formula  symmetry  system  method  remark  result
lone ruthenium adatom on a pseudomorphic Co monolayer film on Cu(100)  -  -  transition-state theory on PBEsol  not checked against measurements; the adatom is metastable, as it's lower once it enters or rearranges the surface; the added element's arrangement is assumed; the prefactor is assumed, and may be tenfold off  exchange frequency per pathway with a surface atom at 25 °C 3.5e+06 s⁻¹; exchange frequency per pathway with a surface atom at 100 °C 5.3e+07 s⁻¹; exchange frequency per pathway with a surface atom at 250 °C 1.2e+09 s⁻¹; exchange frequency per pathway with a surface atom at 400 °C 6.6e+09 s⁻¹
gas-phase reaction AlH2(CH2CHCH2) → AlH(CH2CHCH2) + H  -  -  a collision-limit estimate on ωB97M(2)//PBE0-D3(BJ) with Lindemann falloff  not checked against measurements  log10 of the upper-bound rate coefficient in s⁻¹ (300 °C, 100 Pa N₂ buffer gas) -14.9
substitutional Cu on the Rh site 0.5 Å below the Si-terminated (011) surface of MnP-type RhSi  -  indexed with b < a < c  BEEF-vdW on rescaled rev-vdW-DF2 geometries  the same calculation in rev-vdW-DF2 missed its lab check on pure metals  energy to replace one rhodium atom with copper using the elemental solids as reservoirs 1.27 eV; solute segregation energy (zero at the corresponding site 3.3 Å deep, negative where this site is more stable) -0.26 eV
gas-phase dissociation ReO2Me → ReO2 + CH3  -  -  B2GP-PLYP-D3(BJ)//ωB97X-D3(BJ)  not checked against measurements  energy required to break the bond at T = 0 K 3.53 eV
3C-carborundum  -  C-site Bi (BiC)  G₀W₀@r2SCAN + r2SCAN relaxation energies  spin-orbit coupling matters here, and is left out; not converged with the cell's size; not checked against measurements  double donor level (1+/2+) above E_v 0.11 eV
InAl₇N₈ (indium aluminum nitride)  Cm  In-site Sb (SbIn), ordered alloy  r2SCAN with HSE06 band edges  such peaks were too low in GaN  photoluminescence peak energy for radiative recombination of a valence-band hole with the defect in charge state +1 2.01 eV
methylated amorphous SiO2 (a model of SiOCH), with 2.8 Si-CH3 and 1.4 OH per nm²  -  reaction C2H3O2* + H2O → AcOH + OH* at a full inhibitor layer of acetic acid (bound by AcOH + OH* → C2H3O2* + H2O; 0.7 per nm²), 1.45 nm² cell, gas at 10 Pa  transition-state theory on optB88-vdW//r2SCAN+rVV10  r2SCAN+rVV10 missed its lab check on layers' densities and losses; one patch of a glass that a learned potential made; the slab may have a lower form  Arrhenius activation energy of the surface reaction starting from the adsorbed state at 250 °C 0.44 eV; log10 of the first-order rate constant for reaction of the adsorbed species, in s⁻¹, at 250 °C 6.0; log10 of the backward rate constant (s⁻¹) at 250 °C 7.1; log10 of the desorption rate constant of the gaseous product in s⁻¹ at 250 °C 12.7; log10 of the fraction of impinging molecules that react at 250 °C -5.1
a-HfO₂ with a surface OH coverage of 6.7 per nm²  -  Mo(CO)6 adsorbed, 1.19 nm² supercell  r2SCAN+rVV10  not checked against measurements; one patch of a glass that a learned potential made  ΔE_ads for the molecularly adsorbed state (negative = stable) -0.75 eV
wurtzite beryllium monoxide  -  Be-site C (CBe), charge state -4, C relaxed off-center, resembling an interstitial–vacancy pair  r2SCAN  -  on-site spring constant k_min of carbon in the most compliant direction 19.2 eV/Å²; C self-force constant in the principal direction of intermediate stiffness 33.2 eV/Å²; on-site force constant of C along the stiffest direction 46.8 eV/Å²
IrGe (iridium germanide)  Pnma  r2SCAN-relaxed structure, b < a < c  HSE06  -  Fermi velocity averaged over the Fermi surface 7.06 ×10⁵ m/s
indium gallium zinc oxide (InGaZnO₄)  P2/m  O-site P (PO), Ga and Zn ordered in rows, charge 0, spin 1/2, on the O site with 2 Ga and 2 Zn at a mean 2.03 Å, about Cs symmetry, nucleus: O with 1 Ga at 1.90 Å and 3 In at 2.18 to 2.24 Å, 3.09 Å from the atom with the most spin, mean of 2 alike  r2SCAN on HSE06 geometries  this charge is never the stable one; in a test radical the isotropic part was over 25% off the all-electron value  isotropic ¹⁷O HFCC -12.4 MHz; ¹⁷O dipolar hyperfine coupling T (A∥ = a_iso + 2T) -3.77 MHz
copper dialuminide (CuAl₂)  I4/mcm  free-standing 0.57 nm thick (110) film, atomic layers: 5, termination: Al on both faces, as-cut spacing to next Al layer: 1.35 Å, adsorbate: ordered O on top face, coverage: 4.9 atoms/nm²  r2SCAN  this method missed its lab check on elements' work functions  (Φ_top + Φ_bottom)/2 4.97 eV